r²SCAN predicts that Ta24Os5Ir3 in Im-3 has a magnetization M of 0.00 Bohr magnetons per atom.
r²SCAN gives Zr2Si2SbTe in P4/nmm a volume per atom of 21.6 Å³ per atom.
r²SCAN predicts that hexagonal Li2Zr3N4 in P63mc has a D_calc of 5.72 g cm⁻³, an energy above the convex hull of competing phases of 46 meV per atom, a cohesive energy E_c of 5.93 eV per atom and a density of states at the Fermi energy of 0.24 per eV per atom.
r²SCAN gives monoclinic GaZr4P2Se4 in P2/m a D_calc of 5.44 g cm⁻³, an energy above the convex hull of competing phases of 38 meV per atom, a cohesive energy E_c of 5.27 eV per atom and a density of states at the Fermi energy of 0.38 per eV per atom.
r²SCAN predicts that a (113)-oriented surface of orthorhombic HfNb3Re2B4 in Amm2 has a surface formation energy of 3.32 J/m^2.
r²SCAN predicts that the (100) surface of Ti2TcAl in Cmcm has a work function Φ of 3.21 eV.
r2SCAN+rVV10 predicts that InSiSe3 in P-31m has a formation energy per atom of -0.62 eV per atom.
r²SCAN predicts that tetragonal Hf4MnOs2Ir in P4/mmm has a magnetization M of 0.00 Bohr magnetons per atom.